Calculated properties

marcasite-type N2Ru, (001) surface plane, 4.0 Å thin film by PBEsol → vacuum work function 3.83 eV
Sc2PdAu (space group P4/mmm), (110) surface, 7.0 Å film by PBEsol → vacuum work function 3.52 eV
ordered Hf0.5Zr0.5SeTe (space group P3m1), neutral zirconium vacancy (V_Zr) (site 1 of 2), 48-atom supercell by r2SCAN-L (remark: doubtful: the cell, or its vacuum, may be too small for this result) → D(E) averaged from about 0.4 eV below to about 0.4 eV above EF 0.222 states/eV per atom
In3La2Se6Y (space group C2/m) by PBEsol → Hill shear modulus 21.12 GPa, VRH-averaged elastic modulus E 53.77 GPa, mixing enthalpy with respect to R-3m YInSe2 and R-3m LaInSe2 3.499 meV per atom, Voigt-Reuss-Hill Poisson ratio ν_VRH 0.273, isotropic aggregate VP 3.471 km s⁻¹, polycrystalline shear wave velocity 1.940 km s⁻¹
NiRu4Zr5 (space group P4/mmm) by r2SCAN → D(E) averaged from about 0.2 eV below to about 0.2 eV above EF 0.583 states/eV per atom
ordered Ge0.6Si0.4 (space group I-4m2), neutral germanium-on-silicon antisite (Ge_Si) (site 1 of 2), 30-atom supercell by r2SCAN → theoretical largest gap near EF 0.660 eV, theoretical energy gap between occupied and unoccupied states 0.660 eV; vs experiment: Ge0.6Si0.4 (alloy, amorphous): optical gap 1.53 eV (film, hydrogenated (about 10 at.% H), E04 gap (absorption 10^4 cm-1), photothermal deflection spectroscopy)
AgSr5Zn4 (space group P4/mmm), (110) surface plane, 10.7 Å thin film by PBEsol (remark: doubtful) → D(E) averaged from about 0.2 eV below to about 0.2 eV above EF 0.876 states/eV per atom
Al3Ca2MgPt4 (space group P-4m2), zinc-on-magnesium substitution (Zn_Mg), 1 out of 4 by r2SCAN → a 4.165 angstrom, length of lattice vector c 10.80 angstrom, average bond length at the dopant site (8 nearest neighbors) 2.735 angstrom, per-atom volume change ΔV/V0 -0.652 %
O12TaTi5 (space group C2/m), nitrogen-on-oxygen substitution (N_O) (site 2 of 5), 1 out of 24 by r2SCAN → substitutional energy 3.03 eV
ordered In0.375Al0.625N (space group Cm) by RS-DDH → theoretical largest gap near EF 3.163 eV, theoretical energy gap between occupied and unoccupied states 3.163 eV
GaLaPt2 (space group P63/mmc), (11-20) surface plane, 10.9 Å thin film by vdW-DF-C09 → D(E) averaged from about 0.2 eV below to about 0.2 eV above EF 0.482 states/eV per atom
Bi2O9Si3 (space group P63/m), boron-on-silicon substitution (B_Si), 1 out of 6 by r2SCAN → theoretical largest gap near EF 4.054 eV, theoretical energy gap between occupied and unoccupied states 0.000 eV
Pd2Ta (space group Immm), titanium-on-tantalum substitution (Ti_Ta), 1 out of 9 by PBEsol → D(E) averaged from about 0.4 eV below to about 0.4 eV above EF 0.603 states/eV per atom
Nb5W2 (space group I4/mmm), (100) surface plane, 4.8 Å thin film by HSE06 (remark: doubtful: it includes the strain energy of another functional's geometry) → specific surface energy 2.92 J m-2
beta′-MoO3, gold-on-molybdenum substitution (Au_Mo) (6-fold site), 1 out of 8 by WC → theoretical energy gap between occupied and unoccupied states 0.000 eV
Ag3Co3NiRu (space group P1) by PBEsol → volume per atom 13.2 Å³ per atom
Al6Y (space group P4/nbm), strontium-on-yttrium substitution (Sr_Y), 1 out of 4 by PBEsol → D(E) averaged from about 0.4 eV below to about 0.4 eV above EF 0.304 states/eV per atom
FeMnNiPd (space group P3m1) by r2SCAN → D(E) averaged from about 0.4 eV below to about 0.4 eV above EF 0.630 states/eV per atom, electron spin polarization in an energy window around EF -36.23 %, maximum local spin moment 3.343 Bohr magnetons
Al6Ir5 (space group C2/m), tin-on-aluminum substitution (Sn_Al) (12-fold site), 1 out of 18 by r2SCAN → substitutional energy 1.92 eV
LiSnS2 (space group R-3m), (10-10) surface, 6.5 Å film by LDA → D(E) averaged from about 0.2 eV below to about 0.2 eV above EF 0.206 states/eV per atom
SSe2Sr3 (space group P-3m1), (11-20) surface plane, 4.3 Å thin film by HISS → theoretical minimum direct band gap 3.602 eV
Cu2Mg4Y3 (space group C2/m), (001) surface plane, 7.6 Å thin film by r2SCAN (remark: doubtful) → D(E) averaged from about 0.2 eV below to about 0.2 eV above EF 0.698 states/eV per atom
ZrW2MoN2 (space group P4mm), B substituting for N (next to 1 Mo and 5 W), 25% B by HSE06 → D(E) averaged from about 0.4 eV below to about 0.4 eV above EF 0.417 states/eV per atom
FeCoAs (space group P31m), Rh substituting for Co, 1 in 9 by LDA → D(E) averaged from about 0.4 eV below to about 0.4 eV above EF 1.008 states/eV per atom, electron spin polarization in an energy window around EF -58.68 %, total magnetic moment per cell 20.54 Bohr magnetons, maximum local spin moment 2.229 Bohr magnetons